Formula & Symmetry & Functional & Result \\
\hline
triclinic Ag$_2$AsPS$_4$ & P1 & r2SCAN+rVV10 & energy above the hull (EAH) 108 meV atom⁻¹; crystal binding energy relative to isolated atoms 3.29 eV per atom; mass per unit volume 4.10 g/cm3 \\
trigonal Ba$_3$SrPt$_2$O$_9$ (barium strontium platinum oxide) & P$\bar{3}$m1 & DFT-r2SCAN & volume per atom 14.8 Å³ per atom \\